DFT results

## second intermediate in the aqueous cleavage of the Sn-O bond of Sn(OH)3-OSn(OH)2CH3 (a cluster model of a tin-oxo resist) by HF2⁻, 3 further explicit waters, etchant at 1 mol/L, a path on which the metal first binds the new group; at this point: with the bond whole and a new group other than water on the metal
ωB97M-V/SMD//B3LYP-D4 results
Wiberg bond index of the Sn–O bond to the leaving group: 0.34
IAO-derived charge of the tin center: 2.01 e
partial charge on the leaving oxygen from intrinsic atomic orbital analysis: -0.85 e

## the third transition state in the aqueous cleavage of the Sn-O bond of Sn(OH)3-OZn(OH)(H2O)2 (a cluster model of an oxide of In, Ga, Zn or Sn, such as IGZO or ITO) by oxalic acid, 3 further explicit waters, etchant at 1 mol/L, a path on which the metal first binds the new group; at this point: Sn-O forms, Sn-O breaks and H transfer
ωB97M-V/SMD//B3LYP-D4 results
Wiberg bond index of the Sn–O bond to the leaving group: 0.13
IAO-derived charge of the tin center: 1.94 e
partial charge on the leaving oxygen from intrinsic atomic orbital analysis: -1.00 e
Sn-O Wiberg bond order (forming bond): 0.32